First-principles data

We ran GGA-PBEsol on ScTiP in P4/nmm and found that its electrical resistivity at 300 K is 35.9 μΩ cm.

When PdLa$_2$Si in Amm2 is calculated with GGA-PBEsol (remark: doubtful), the electrical resistivity at 300 K is 202.4 μΩ cm.

When aluminium diboride (AlB$_2$) in P6/mmm is calculated with r2SCAN meta-GGA, the electrical resistivity at 300 K is 3.9 μΩ cm.

We ran r2SCAN meta-GGA on TiTa2Mo in Fm-3m and found that its electrical resistivity at 300 K is 24.3 μΩ cm.